DFT results

Formula  Symmetry  Case  Functional  Remark  Defect formation energy [eV]
ordered TiPdIn$_{0.5}$Ga$_{0.5}$  No. 187  neutral vacant In site, 36-atom cell, from the pure elements  mBEEF  doubtful: it includes the strain energy of another functional's geometry  1.6
Mg2SnGeN4  Pc  neutral N vacancy (site 2 of 4), 32-atom cell, from the pure elements  PBEsol  -  2.7
Sr$_2$CaIn$_2$As$_4$  No. 2  neutral O interstitial, 36-atom cell, from the pure elements  HSE06  doubtful: it includes the strain energy of another functional's geometry  -2.0
ScHfCuGa  F-43m  neutral Sc-on-Cu antisite, 32-atom cell, from the pure elements  r2SCAN  -  0.8